Calculated properties

HSE06 (relaxed in HSE06) predicts that an O vacancy in amorphous In-Ga oxide (In:Ga = 1:2) (Fermi level at the conduction band minimum, against ½O2) (remark: a learned potential made the glass; not checked against measurements) has a standard deviation over samples of the minimum E_form plus long-range migration barrier, charge state +2 of 0.28 eV. HISS predicts that V_O in a-In-Ga-Zn-O (In:Ga:Zn = 1:1:2) (electron chemical potential at the CBM, ½O2 as the reservoir) (remark: a learned potential made the glass; not checked against measurements) has a standard deviation over samples of the minimum E_form plus long-range migration barrier, charge state +2 of 0.18 eV. HSE06 (relaxed in HSE06) gives interstitial H in amorphous In-Ga-Zn oxide (In:Ga:Zn = 2:2:1) (Fermi level at the conduction band minimum, against ½H2) (remark: a learned potential made the glass; the activation energy is too high, to judge by measurements) a standard deviation over samples of the minimum E_form plus long-range migration barrier, charge state +1 of 0.10 eV. HSE06 hybrid DFT gives an O vacancy in amorphous In-Zn oxide (In:Zn = 5:1) (Fermi level at the conduction band minimum, against ½O2) (remark: a learned potential made the glass; not checked against measurements) a standard deviation over samples of the minimum E_form plus long-range migration barrier, charge state +2 of 0.28 eV. DD-PBE0 gives a-In-Ga-Zn-O (In:Ga:Zn = 1:3:6) containing an H_i defect (electron chemical potential at the CBM, ½H2 as the reservoir) (remark: a learned potential made the glass; the activation energy is too high, to judge by measurements) a standard deviation over samples of the minimum E_form plus long-range migration barrier, charge state +1 of 0.09 eV. DD-PBE0 predicts that V_O in a-In-Ga-Zn-O (In:Ga:Zn = 1:4:1) (electron chemical potential at the CBM, ½O2 as the reservoir) (remark: a learned potential made the glass; not checked against measurements) has a standard deviation over samples of the minimum E_form plus long-range migration barrier, charge state +2 of 0.32 eV. HSE06 (relaxed in HSE06) gives oxygen vacancy in amorphous Ga–Zn–O (Ga:Zn = 1:1) (electron chemical potential at the CBM, ½O2 as the reservoir) (remark: a learned potential made the glass; not checked against measurements) a standard deviation over samples of the minimum E_form plus long-range migration barrier, charge state +2 of 0.20 eV. HSE06 hybrid DFT gives V_O in low-density a-InGaZnO4 (4.75 g/cm³) (electron chemical potential at the CBM, ½O2 as the reservoir) (remark: a learned potential made the glass; not checked against measurements) a standard deviation over samples of the minimum E_form plus long-range migration barrier, charge state +2 of 0.19 eV. HSE06 (relaxed in HSE06) predicts that V_O in a-In-Ga-Zn-O (In:Ga:Zn = 2:3:1) (electron chemical potential at the CBM, ½O2 as the reservoir) (remark: a learned potential made the glass; not checked against measurements) has a standard deviation over samples of the minimum E_form plus long-range migration barrier, charge state +2 of 0.14 eV. HSE06 hybrid DFT gives H interstitial in amorphous In-Zn-O (In:Zn = 1:5) (electron chemical potential at the CBM, ½H2 as the reservoir) (remark: a learned potential made the glass; the activation energy is too high, to judge by measurements) a standard deviation over samples of the minimum E_form plus long-range migration barrier, charge state +1 of 0.10 eV. HISS predicts that a-In-Ga-Zn-O (In:Ga:Zn = 1:3:2) containing an H_i defect (electron chemical potential at the CBM, ½H2 as the reservoir) (remark: a learned potential made the glass; the activation energy is too high, to judge by measurements) has a standard deviation over samples of the minimum E_form plus long-range migration barrier, charge state +1 of 0.10 eV. HSE06 (relaxed in HSE06) predicts that oxygen vacancy in amorphous Ga–Zn–O (Ga:Zn = 5:1) (electron chemical potential at the CBM, ½O2 as the reservoir) (remark: a learned potential made the glass; not checked against measurements) has a standard deviation over samples of the minimum E_form plus long-range migration barrier, charge state +2 of 0.22 eV. HSE06 hybrid DFT gives interstitial H in amorphous In-Ga-Zn oxide (In:Ga:Zn = 5:1:3) (Fermi level at the conduction band minimum, against ½H2) (remark: a learned potential made the glass; the activation energy is too high, to judge by measurements) a standard deviation over samples of the minimum E_form plus long-range migration barrier, charge state +1 of 0.04 eV. DD-PBE0 predicts that H interstitial in amorphous Ga-Zn-O (Ga:Zn = 1:2) (electron chemical potential at the CBM, ½H2 as the reservoir) (remark: a learned potential made the glass; the activation energy is too high, to judge by measurements) has a standard deviation over samples of the minimum E_form plus long-range migration barrier, charge state +1 of 0.13 eV. HSE06 hybrid DFT predicts that H interstitial in amorphous In-Zn-O (In:Zn = 1:1) (electron chemical potential at the CBM, ½H2 as the reservoir) (remark: a learned potential made the glass; the activation energy is too high, to judge by measurements) has a standard deviation over samples of the minimum E_form plus long-range migration barrier, charge state +1 of 0.09 eV. r2SCAN meta-GGA gives an O vacancy in amorphous In-Ga oxide (In:Ga = 3:1) (Fermi level at the conduction band minimum, against ½O2) (remark: a learned potential made the glass; not checked against measurements) a standard deviation over samples of the minimum E_form plus long-range migration barrier, charge state +2 of 0.19 eV.